Calculated properties

HfTi2ZrS8 [P2/m] by DFT-LDA -> alloy formation enthalpy from the P2/m parent compounds Hf3ZrS8 and Ti3ZrS8 6.099 meV per atom